Task: estimate the LAK ΔSCF on r2SCAN geometries result for a Ga atom (neighbours O at 1.84, 1.86 and 1.89 Å; H at 1.53 Å; nearest metal Zn at 2.85 Å; 1.53 Å from the defect) at an O vacancy with one H 3.9 Å away (charge -1; as H on metal; the missing O was bonded to 2 In and 1 Ga; the metals nearest to the vacant site are In at 1.6 Å, In at 2.0 Å, In at 2.9 Å, In at 3.5 Å and Ga at 3.5 Å) in low-density amorphous structure of InGaZnO4 at 5.24 grams per cubic centimetre (remark: not checked against measurements; a learned potential made the glass; metals trap two of the electrons, and in HSE06 such forms are almost never as stable as charge +1; without the cell's charged background, about 0.2 eV higher per unit of positive charge).
Answer: Ga 2p binding energy relative to the average for gallium in the defect-free film 0.34 eV

Q: What does PBEsol ΔSCF on HSE06 geometries give for a Ga atom (bonded to 3 N at 1.98 to 2.00 Å; 0.0 Å from the defect's centre; 0.8 Å into the GaN from the interface at the Ga face (0001) of GaN) at a Ga dangling bond (backed by three N) (charge 0; spin moment 1 μB; 0.8 Å into the GaN from the interface at the Ga face (0001) of GaN) in a stack of GaN(0001)–Al2SiO5 interface structure (remark: atoms' shifts narrowly missed their lab check; one small model of the interface; the mean of any spin-split line)?
A: The Ga 2p core-level shift (CLS) referenced to the same atom in the defect-free cell is 0.03 eV.

Q: What does HSE06 ΔSCF give for a Ga atom (bonded to 3 O at 1.89 to 1.92 Å and 1 In at 2.71 Å; 1.8 Å from the defect's centre; 1.2 Å into the amorphous In3GaZn2O8 from the interface) at an O vacancy (charge 0; 1.1 Å into the amorphous In3GaZn2O8 from the interface) in a stack of amorphous Al2O3 on amorphous In3GaZn2O8 (remark: atoms' shifts narrowly missed their lab check; one small model of the interface; includes a wider rearrangement of the stack; atoms move off their sites)?
A: The Ga 2p XPS peak shift toward higher binding energy from the average position inside the amorphous In3GaZn2O8 before the defect is introduced is -0.33 eV.

Q: What does LAK ΔSCF on r2SCAN geometries give for a Ga atom (neighbours O at 1.79, 1.83, 1.90 and 1.93 Å; nearest metal Ga at 2.91 Å) in amorphous Ga-Zn-O with Ga:Zn = 1:1 (defect-free, melt-quenched sample 4) (remark: not checked against measurements; a learned potential made the glass)?
A: The Ga 2p binding energy relative to the average for gallium in the defect-free film is -0.02 eV.

Q: What does PBEsol ΔSCF on r2SCAN geometries give for a gallium–tantalum defect pair (GaHf–TaHf) in HfZrO4 [Pc, No. 7] (polar orthorhombic phase, Hf and Zr in alternate (001) planes, charge -2, atom: Ga with 5 O at 1.99 to 2.47 Å, part of the defect) (remark: such values missed their lab check, which had only other elements)?
A: The Ga 2p core-level shift with respect to Ga_Hf in the -1 charge state is -1.66 eV.

Task: estimate the PBEsol ΔSCF on HSE06 geometries result for a Ga atom (bonded to 4 N at 1.84 to 2.03 Å; 1.8 Å from the defect's centre; 1.3 Å into the GaN from the interface at the N face (000-1) of GaN) at an N dangling bond (backed by three Ga) (charge -1; 0.8 Å into the GaN from the interface at the N face (000-1) of GaN) in a stack of Si3N4/GaN (polar faces) (remark: atoms' shifts narrowly missed their lab check; one small model of the interface).
Answer: Ga 2p core-level shift (CLS) referenced to the same atom in the defect-free cell -0.93 eV, initial-state contribution to the Ga 2p core-level shift relative to the same atom without the defect -0.90 eV and final-state component of the Ga 2p CLS vs. the same atom in the defect-free cell -0.03 eV

Task: estimate the LAK ΔSCF on r2SCAN geometries result for a Ga atom (neighbours O at 1.86, 1.89, 1.93, 2.00 and 2.01 Å; nearest metal Ga at 2.76 Å; 3.6 Å from the defect) at an O vacancy (charge +2; the missing O was bonded to 3 Ga; nearest metals Ga at 1.6 Å, Ga at 2.0 Å, Ga at 2.1 Å, Ga at 3.6 Å and Ga at 3.6 Å) in amorphous Ga2O3 (remark: not checked against measurements; a learned potential made the glass; includes a lasting rearrangement of the glass; without the cell's charged background, about 0.2 eV higher per unit of positive charge).
Answer: Ga 2p binding energy relative to the average for gallium in the defect-free film 0.15 eV

Task: estimate the HSE06 ΔSCF result for a Ga atom (bonded to 1 H at 1.83 Å and 4 N at 1.97 to 2.03 Å; bonded to the added H; 1.6 Å into the GaN from the interface at the N face (000-1) of GaN) at interstitial H (charge -1; 2.3 Å into the GaN from the interface at the N face (000-1) of GaN) in a stack of pseudomorphic Al0.25Ga0.75N/GaN(0001) (remark: atoms' shifts narrowly missed their lab check; one small model of the interface; the alloy is an ordered stand-in).
Answer: Ga 2p core-level shift (CLS) referenced to the same atom in the defect-free cell -0.71 eV

Task: estimate the LAK ΔSCF on r2SCAN geometries result for a Ga atom (with a share of the trapped electrons; neighbours O at 1.85, 1.90 and 1.93 Å; nearest metal Ga at 2.53 Å; 3.07 Å from the defect) at an O vacancy holding one H (charge -1; as H on metal; the missing O was bonded to 2 Ga and 1 Zn; nearest metals Ga at 1.8 Å, Ga at 1.9 Å, Ga at 3.1 Å, Ga at 3.1 Å and Zn at 3.3 Å) in amorphous Ga-Zn-O with Ga:Zn = 2:1 (remark: not checked against measurements; a learned potential made the glass; metals trap two of the electrons; without the cell's charged background, about 0.2 eV higher per unit of positive charge).
Answer: Ga 2p binding energy relative to the average for gallium in the defect-free film -0.45 eV

Task: estimate the r2SCAN ΔSCF result for an indium–vacancy defect pair (InGa–VN) in wurtzite GaN [P63mc, No. 186] (charge +3, atom: Ga with 3 N at 1.87 to 1.88 Å, 2.3 Å from the defect) (remark: such values missed their lab check, which had only other elements).
Answer: change in gallium 2p binding energy from its perfect-crystal value 1.94 eV, initial-state Ga 2p binding-energy shift with respect to the pristine crystal 2.09 eV and final-state relaxation contribution to the Ga 2p BE shift from the perfect-lattice value -0.15 eV

Task: estimate the HSE06 ΔSCF on r2SCAN geometries result for a Ga atom (neighbours O at 1.87, 1.88 and 1.91 Å; H at 1.55 Å; nearest metal Ga at 3.17 Å; 1.56 Å from the defect) at an O vacancy holding one H (charge +1; as H on metal; the missing O was bonded to 2 In and 2 Ga; nearest metals Ga at 1.8 Å, Ga at 2.6 Å, In at 2.7 Å, Ga at 3.5 Å and Ga at 3.5 Å) in amorphous In-Ga-O with In:Ga = 2:1 (remark: not checked against measurements; a learned potential made the glass; includes a lasting rearrangement of the glass; without the cell's charged background, about 0.2 eV higher per unit of positive charge).
Answer: Ga 2p binding energy relative to the average for gallium in the defect-free film 0.29 eV

Q: What does HSE06 ΔSCF on r2SCAN geometries give for a Ga atom (neighbours O at 1.82, 1.88 and 1.88 Å; H at 1.59 Å; nearest metal Zn at 2.82 Å; 1.59 Å from the defect) at interstitial H (charge -1; as H on metal; nearest metals Ga at 1.6 Å, Zn at 1.7 Å, Zn at 2.8 Å, Ga at 3.1 Å and Zn at 3.4 Å) in amorphous Ga-Zn oxide (Ga:Zn = 1:2) (remark: not checked against measurements; a learned potential made the glass; usually not the lowest form at this charge; includes a lasting rearrangement of the glass; without the cell's charged background, about 0.2 eV higher per unit of positive charge)?
A: The Ga 2p binding energy relative to the average for gallium in the defect-free film is -0.01 eV.